trigonal Cd3SSeTe (No. 156) was studied in DFT (r2SCAN), where its softest optical mode frequency at q = 0 (negative if unstable) equals 27.21 cm^-1, its directionally averaged lattice thermal conductivity κL at 300 K equals 4.510 W m⁻¹ K⁻¹, its lattice contribution to the thermal conductivity normal to the c axis at 300 K equals 4.567 W m⁻¹ K⁻¹, its c-axis lattice thermal conductivity at 300 K equals 4.395 W m⁻¹ K⁻¹ and its isotopically pure lattice thermal conductivity κ_pure at 300 K, averaged over x, y and z equals 4.574 W m⁻¹ K⁻¹.

triclinic PoSe2 (No. 2) was studied in rVV10, where its average volume per atom equals 30 Å^3/atom.

Sn3SeS5 (R3) (-1.5% uniaxial strain along [11-20]) was studied in DSH, where its calculated min. direct gap equals 2.489 eV.

wolframite-type nickel molybdate (No. 13) (uniaxial strain ε = -2.4% along [100]) was studied in PET-OMat-S (machine-learned potential) (remark: not the ground state), where its energy difference ΔE with respect to the unstrained lattice equals 2.984 meV/atom and its applied uniaxial stress (σ > 0 for tension) equals -3.636 GPa.

Within DFT (r2SCAN), monoclinic ordered AgBSe0.5Te1.5 (No. 5) is found to have a total (electronic + ionic) dielectric constant of 11.

monoclinic Ga2Al3O8 (No. 12) (-1% (010) biaxial strain) was studied in SevenNet-0 (machine-learned potential), where its energy difference ΔE with respect to the unstrained lattice equals 1.918 meV/atom and its average in-plane normal stress (+ tensile, − compressive) equals -3.053 GPa.

tetragonal Y2HfO3 (No. 139) was studied in DFT-PBEsol, where its ρλ perpendicular to the c-axis equals 6.622 10⁻¹⁶ Ω m², its c-axis resistivity–mean free path product equals 10.81 10⁻¹⁶ Ω m² and its Poisson's ratio (Hill) equals 0.362.

Within hybrid DFT (HSE06), In2CuAg (Pm) is found to have an electronic density of states near the Fermi level (within about 0.2 eV) of 0.310 states/eV per atom.

tetragonal HfLu2Au (No. 123) was studied in PET-OMat-S (machine-learned potential), where its elastic stiffness coefficient c44 equals 51.22 GPa, its Poisson's ratio (Hill) equals 0.294, its longitudinal wave velocity of the polycrystalline aggregate equals 3.160 km s⁻¹, its vt (polycrystal) equals 1.706 km s⁻¹ and its elastic Debye temperature θD equals 197.6 K.

monoclinic MgRuSn2O6 (No. 12) was studied in DFT-PBEsol, where its electronic density of states near the Fermi level (within about 0.2 eV) equals 0.342 states/eV per atom, its spin polarization near the Fermi level equals -56.92 %, its Voigt–Reuss–Hill shear modulus equals 49.75 GPa, its Young's modulus (Voigt–Reuss–Hill average) equals 133.1 GPa, its maximum site-projected spin moment equals 0.395 μB and its Poisson's ratio (Hill) equals 0.337.

Within r2SCAN+D3(BJ), trigonal WTiSe3Te (No. 156) (-4.5% (0001) biaxial strain) (remark: without LO-TO splitting) is found to have an ω_max(Γ) of 368 cm^-1.

Within DFT (r2SCAN), hexagonal ScHfN (No. 187) is found to have an electronic density of states near the Fermi level (within about 0.2 eV) of 0.342 states/eV per atom, a ħω_p (directional average) of 2.444 eV, a ħω_p,ab of 2.595 eV, a ħω_p,c of 2.110 eV, an orientation-averaged ρλ product of 29.87 10⁻¹⁶ Ω m² and a ρλ perpendicular to the c-axis of 28.82 10⁻¹⁶ Ω m².